Compound & Symmetry & Method & Computed band gap E$_g$ [eV] \\
\hline
Ba$_6$ZnCo$_5$Si$_6$O$_{24}$ & P1, triclinic & hybrid DFT (HSE06) & 4.4 \\